Calculated properties

## orthorhombic Ge3Si5 (Pmm2, no. 25), neutral V_Ge (site 3 of 3), 32-atom supercell, Ge-rich conditions
PBE results
remark: doubtful: it includes the strain energy of another functional's geometry
energy of formation: 3.1 eV

## monoclinic B2SiTa3 (C2/m, no. 12)
PBE results
electronic density of states near the Fermi level (within about 0.4 eV): 0.362 states/eV per atom

## orthorhombic cobalt monoboride(100) surface (Pnma, no. 62), thickness t = 10.2 Å
PBEsol results
calculated band gap Eg: 0.0 eV
lab value: bulk CoB (Pnma): band gap = 0 eV (a metal, no gap)

## orthorhombic GeHfO8Sn2 (Immm, no. 71)
PBE results
directional harmonic mean hole mass ⟨1/mh*⟩⁻¹: 1.662 mₑ
Hill shear modulus: 90.68 GPa
Hill Young's modulus EH: 233.5 GPa
highest Γ-point phonon frequency of the simulation cell: 777.2 cm-1
mixing energy relative to HfSnO4 and GeSnO4 in the Cmmm structure: 25.52 meV atom⁻¹
VRH Poisson's ratio: 0.287